Simulation summary

Task: estimate the PBE0-D3(BJ)//ωB97X-D3(BJ) result for the reaction MoF4(NH2)(g) + e⁻ → MoF3(NH2)(g) + F⁻(g) (remark: not checked against measurements).
Answer: thermodynamic energy threshold E_thr at 0 K 1.30 eV

Q: What does B2GP-PLYP-D3(BJ)//ωB97X-D3(BJ) give for the gas-phase dissociative electron attachment e⁻ + Ni(CO)3(py) → Ni(CO)2(py)⁻ + CO (py: pyridine) (remark: not checked against measurements)?
A: The thermodynamic energy threshold E_thr at 0 K is 0.96 eV.

Q: What does ωB97M-V//ωB97X-D3(BJ) give for the gas-phase DEA reaction OsS3 + e⁻ → OsS2⁻ + S (remark: not checked against measurements; includes a large, rough spin-orbit shift)?
A: The thermodynamic energy threshold E_thr at 0 K is 1.64 eV.

Task: estimate the B2GP-PLYP-D3(BJ)//ωB97X-D3(BJ) result for the gas-phase DEA reaction RuH2 + e⁻ → RuH⁻ + H (remark: not checked against measurements).
Answer: thermodynamic energy threshold E_thr at 0 K 2.01 eV

Q: What does PBE0-D3(BJ)//ωB97X-D3(BJ) give for the gas-phase dissociative electron attachment e⁻ + HfEt(NMe2)3 → Hf(NMe2)3⁻ + C2H5 (remark: not checked against measurements)?
A: The thermodynamic energy threshold E_thr at 0 K is 2.99 eV.

Q: What does PBE0-D3(BJ)//ωB97X-D3(BJ) give for the gas-phase ion-pair formation e⁻ + Mo(NtBu)2(NH2)2 → Mo(NtBu)(NH2)2⁻ + NtBu⁺ (rearranged) + e⁻ (remark: not checked against measurements)?
A: The thermodynamic energy threshold E_thr at 0 K is 10.08 eV.

Task: estimate the B2GP-PLYP-D3(BJ)//ωB97X-D3(BJ) result for the gas-phase dissociative ionization e⁻ + Li(OH) → Li + OH⁺ + 2 e⁻ (remark: not checked against measurements).
Answer: thermodynamic energy threshold E_thr at 0 K 17.25 eV

Task: estimate the ωB97M-V//ωB97X-D3(BJ) result for the gas-phase dissociative electron attachment e⁻ + Al(OMe) → Al⁻ + OCH3 (remark: not checked against measurements).
Answer: thermodynamic energy threshold E_thr at 0 K 4.75 eV

Q: What does ωB97M-V//ωB97X-D3(BJ) give for the gas-phase dissociative electron attachment e⁻ + InMe2(OtBu) → InMe(OtBu) + CH3⁻ (remark: not checked against measurements)?
A: The thermodynamic energy threshold E_thr at 0 K is 2.62 eV.

Task: estimate the B2GP-PLYP-D3(BJ)//ωB97X-D3(BJ) result for the gas-phase dissociative ionization e⁻ + Sn(NEtMe)4 → Sn(NEtMe)3⁺ + NEtMe + 2 e⁻ (remark: not checked against measurements).
Answer: thermodynamic energy threshold E_thr at 0 K 8.43 eV

Task: estimate the PBE0-D3(BJ)//ωB97X-D3(BJ) result for the gas-phase dissociative electron attachment e⁻ + MoCl3(PMe3) → MoCl3⁻ + PMe3 (remark: not checked against measurements; a ground state's spin is unsure).
Answer: thermodynamic energy threshold E_thr at 0 K -0.83 eV

Q: What does r2SCAN-D4//ωB97X-D3(BJ) give for the gas-phase dissociative ionization e⁻ + GeH3(SiMe3) → GeH2(SiMe3)⁺ + H + 2 e⁻ (remark: not checked against measurements)?
A: The thermodynamic energy threshold E_thr at 0 K is 10.37 eV.

Task: estimate the r2SCAN-D4//ωB97X-D3(BJ) result for AgI(g) + e⁻ → Ag⁻(g) + I(g) (remark: not checked against measurements; includes a large, rough spin-orbit shift).
Answer: thermodynamic energy threshold E_thr at 0 K 1.21 eV

Task: estimate the ωB97M-V//ωB97X-D3(BJ) result for the gas-phase electron–GaFCl collision process yielding the GaCl⁺ fragment ion, a neutral F atom and 2 free electrons (remark: not checked against measurements).
Answer: thermodynamic energy threshold E_thr at 0 K 12.93 eV

Q: What does r2SCAN-D4//ωB97X-D3(BJ) give for the electron-induced dipolar dissociation of gaseous CH2FCHF into F⁻ and rearranged CH2FCH⁺ (parent molecule: 1,2-difluoroethyl radical) (remark: not checked against measurements)?
A: The thermodynamic energy threshold E_thr at 0 K is 8.89 eV.

Q: What does r2SCAN-D4//ωB97X-D3(BJ) give for Br⁻ formation from gaseous CClBrI2 by electron-induced ion-pair dissociation, leaving CClI2⁺ (remark: not checked against measurements)?
A: The thermodynamic energy threshold E_thr at 0 K is 6.29 eV.

Task: estimate the CCSD(T)//ωB97X-D3(BJ) result for the gas-phase dissociative electron attachment e⁻ + MeOCH2CH2OMe → CH3OCHCH2OCH3 + H⁻ (parent molecule: 1,2-dimethoxyethane) (remark: not checked against measurements).
Answer: thermodynamic energy threshold E_thr at 0 K 3.30 eV

Q: What does CCSD(T)//ωB97X-D3(BJ) give for the gas-phase ion-pair formation e⁻ + MeNH2 → CH3⁺ + NH2⁻ + e⁻ (parent molecule: methylamine) (remark: not checked against measurements)?
A: The thermodynamic energy threshold E_thr at 0 K is 12.61 eV.

Q: What does CCSD(T)//ωB97X-D3(BJ) give for the gas-phase DEA reaction BH(PH3) + e⁻ → B(PH3)⁻ + H (remark: not checked against measurements)?
A: The thermodynamic energy threshold E_thr at 0 K is 3.10 eV.

Q: What does CCSD(T)//ωB97X-D3(BJ) give for the gas-phase dissociative ionization e⁻ + RuBr(CO)3 → RuBr(CO)2 + CO⁺ + 2 e⁻ (remark: not checked against measurements)?
A: The thermodynamic energy threshold E_thr at 0 K is 15.22 eV.

Q: What does B2GP-PLYP-D3(BJ)//ωB97X-D3(BJ) give for the gas-phase dissociative electron attachment e⁻ + Se(SiMe3)2 → Se(SiMe3)⁻ + SiMe3 (remark: not checked against measurements)?
A: The thermodynamic energy threshold E_thr at 0 K is 1.17 eV.

Q: What does B2GP-PLYP-D3(BJ)//ωB97X-D3(BJ) give for the gas-phase ion-pair formation e⁻ + W(NtBu)2 → W(NtBu)⁻ + NtBu⁺ (rearranged) + e⁻ (remark: not checked against measurements)?
A: The thermodynamic energy threshold E_thr at 0 K is 11.27 eV.

Q: What does r2SCAN-D4//ωB97X-D3(BJ) give for Cl⁻ formation from gaseous CoCl2(OH) by electron-induced ion-pair dissociation, leaving CoCl(OH)⁺ (remark: not checked against measurements)?
A: The thermodynamic energy threshold E_thr at 0 K is 8.55 eV.

Task: estimate the B2GP-PLYP-D3(BJ)//ωB97X-D3(BJ) result for the gas-phase dissociative electron attachment e⁻ + 2-C5F8 → CF3CCCF2⁻ + CF3 (parent molecule: octafluoro-2-pentyne) (remark: not checked against measurements).
Answer: thermodynamic energy threshold E_thr at 0 K 1.37 eV